Formula & Symmetry & Method & Principal component of the electric field gradient at the arsenic nucleus [10²¹ V/m²] & EFG asymmetry parameter η at As & As-75 NQR line position [MHz] & ⁷⁵As quadrupolar coupling constant C$_Q$ [MHz] \\
\hline
CsAsO2 & C2/m & r²SCAN+rVV10 & -30.52 & 0.58 & 121.1 & 229.5 \\